DFT results

* RbNaSn2Cl6 in R3: PBEsol static dielectric constant 19
* HgGa$_2$S$_2$Se$_2$ in C2, monoclinic, external pressure of 3 GPa: PBEsol (remark: doubtful) static dielectric constant 12
* SrMgO$_2$ in P3$_1$21, trigonal, lattice parameters set to BaMgO$_2$ values: r2SCAN+D3(BJ)-ATM static dielectric constant 14
* VRuP in F$\bar{4}$3m, cubic, lattice parameters set to VRuAs values: r2SCAN static dielectric constant 47
* K$_3$RbAu$_2$P$_2$ in Pm, monoclinic: r2SCAN (remark: doubtful) static dielectric constant 12
* LiZn$_2$AlO$_4$ in I$\bar{4}$2m, tetragonal: PBEsol static dielectric constant 8
* K$_2$H$_6$PbO$_6$ in R$\bar{3}$, rhombohedral: PBEsol (remark: doubtful: it relaxed to a cell whose proportions differ from the given one's by over 8%) static dielectric constant 9
* AgLi$_2$PS$_4$ in I$\bar{4}$2m, tetragonal: r2SCAN static dielectric constant 7
* KSeO2H in P21/m: PBEsol static dielectric constant 6
* GaAlP2 in C2/m, at 2 GPa: PBEsol (remark: doubtful) static dielectric constant 13
* NaYOsH6 in F-43m: r2SCAN static dielectric constant 11
* Rb$_2$TeO$_4$ (rubidium tellurate) in I$\bar{4}$2m, tetragonal: r2SCAN static dielectric constant 4
* alpha-V2O5 in Pmmn, +3% biaxial strain in the (100) plane: r2SCAN+D3(BJ) static dielectric constant 17; vs experimental value: unstrained V2O5 (Pmmn): static permittivity 13.84
* MgZnSeS in P1, triclinic, +2.4% biaxial strain parallel to (001): PBEsol static dielectric constant 10
* A-lanthanum sesquioxide, [1$\bar{1}$00] axis strained uniaxially by +1.5%: PBEsol static dielectric constant 27; vs experimental value: unstrained La2O3 (hexagonal, P-3m1): static permittivity 30
* CsKS in R$\bar{3}$m, rhombohedral, lattice parameters set to CsKSe values: r2SCAN static dielectric constant 8
* RbCsAg$_3$AuP$_2$ in Cm, monoclinic: PBEsol (remark: doubtful) static dielectric constant 14
* RbNaMg$_2$As$_2$ in P4mm, tetragonal: r2SCAN static dielectric constant 13
* BaCF in C2/m, monoclinic, +2.4% biaxial strain parallel to (001): PBEsol static dielectric constant 10
* Sr$_2$SeS$_2$ in C2/m, monoclinic: PBEsol (remark: doubtful) static dielectric constant 21
* lithium niobite (LiNbO$_2$), [11$\bar{2}$0] axis strained uniaxially by -1%: PBEsol static dielectric constant 15
* ordered Mg$_{0.5}$Hg$_{0.5}$S in Cm, monoclinic: PBEsol (remark: doubtful) static dielectric constant 12
* K$_3$RbSnGeAs$_4$ in P1, triclinic: PBEsol (remark: doubtful) static dielectric constant 13
* Ba$_2$SrAl$_2$MoO$_9$ in P$\bar{3}$m1, trigonal: r2SCAN static dielectric constant 36
* Ca$_2$VAsO$_7$ in Cm, monoclinic, [100] axis strained uniaxially by -0.5%: r2SCAN static dielectric constant 8
* Mg$_3$Nb$_2$O$_8$ in R$\bar{3}$m, rhombohedral, lattice parameters set to Mg$_3$V$_2$O$_8$ values: PBEsol static dielectric constant 9
* K$_2$CaGe$_2$S$_4$ in C2/m, monoclinic: r2SCAN (remark: doubtful) static dielectric constant 27
* CaO (burnt lime) in P6$_3$/mmc, hexagonal, +1.5% biaxial strain parallel to (0001): PBEsol static dielectric constant 15; vs experimental value: unstrained CaO (phase not stated): static permittivity 11.8 (granules)
* Li$_2$Ta$_2$SeS$_3$ in P3m1, trigonal, [1$\bar{1}$00] axis strained by +1.5%, remaining dimensions unchanged: PBEsol static dielectric constant 15
* Sr$_5$MgSeS$_5$ in Cm, monoclinic: r2SCAN static dielectric constant 22
* LiSrP in P4/nmm, tetragonal: GAM (remark: doubtful) static dielectric constant 21
* MgSc$_2$GeO$_6$ in R3, rhombohedral: PBEsol static dielectric constant 16